{"compound": "bare Ge(100), with buckled dimers (p(2×2))", "system": "O atom (bonded to 2 O) of intact adsorbed O3, coverage 0.78 per nm²", "method": "r²SCAN+rVV10", "remark": "at best metastable, as a reacted form is lower", "bond length O-O [Å]": 1.45, "height above the adsorbate-free surface's top heavy atom [Å]": 1.6}
{"compound": "reaction Ni(cyclo[CCHCHCHCH])(CH2CHCH2)* → Ni(CH2CHCH2)* + cyclo[CCHCHCHCH]* on Ni-terminated δ-Ni2Si(100) (axes b < a < c)", "method": "harmonic transition-state theory on optB88-vdW//rev-vdW-DF2", "remark": "the same calculation in rev-vdW-DF2 missed its lab check on barriers; an adsorbate's ring lies on the surface, and has nearly left its metal", "log10 of the forward rate constant in s⁻¹ (200 °C)": 7.3, "log10 of the forward rate constant in s⁻¹ (300 °C)": 8.3, "log10 of the forward rate constant in s⁻¹ (400 °C)": 9.0}